Computed values

Formula & System & Theory & Remark & Oxygen K-edge XAS onset (0.25 Mb cross-section threshold) [eV] & O K-edge absorption centroid position in the 528–548 eV window [eV] & O K-edge NEXAFS peak position (1st of 3) [eV] & O K-edge XAS peak position (peak 2 of 3) [eV] & Position of the 3rd of 3 oxygen K-edge X-ray absorption peaks [eV] \\
\hline
InGaZnO$_{4}$ in the amorphous state & O atom (neighbours Zn at 1.89 Å (which has 4 O), Ga at 1.97 Å (4 O), In at 2.37 Å (6 O), In at 2.37 Å (6 O); 1.89 Å from the defect) at an O vacancy (charge 0; the missing O was bonded to 1 In and 2 Ga; nearest metals Ga at 1.6 Å, Ga at 1.8 Å, In at 2.3 Å, Zn at 2.9 Å and Zn at 3.0 Å), spectrum broadened by 1 eV, photon energies calibrated using the experimental ZnO peak & r2SCAN with a full core hole & such values missed their lab check; a learned potential made the glass & 531.33 & 538.43 & 533.6 & 537.0 & 540.1 \\